First-principles data

When FrSbF6 (space group R-3) is calculated with r2SCAN meta-GGA, the density of states effective mass for electrons is 0.75 m_e, the N<sub>c</sub> at 300 K is 1.6e+19 per cm³, the energy of the next conduction band above the lowest one is 4.28 eV, the hole effective mass is 15 m_e, the density of states effective mass of holes is 32 m_e and the valence band effective density of states N<sub>v</sub> at 300 K is 4.6e+21 per cm³.